{"compound": "SnO", "system": "isolated sheet, biaxially strained in plane by -1.6%", "method": "GLLB-SC", "calculated band gap [eV]": 4.0}
{"compound": "Cd2SSe", "space_group": "C2", "method": "DFT-PBEsol", "formation energy [eV per atom]": -0.6}
{"compound": "HfAgGe", "space_group": "P-62m", "system": "at 2 GPa", "method": "LAK", "density of states within about 0.2 eV of the Fermi level [states/eV per atom]": 0.659}
{"compound": "C15 MgZn2", "system": "Fd-3m input geometry", "method": "DFT-PBE", "density [g/cm³]": 5.135, "mean distance to the nearest neighbour [Å]": 2.758, "lattice constant a [Å]": 7.375, "shortest distance from Zn to another atom [Å]": 2.607, "experiment": "MgZn2 (η', distorted Ni2In (B8_2) type, P21/m): density 4.34 g/cm³ (density from lattice constants, precipitate in Al-Zn-Mg alloy, electron diffraction)"}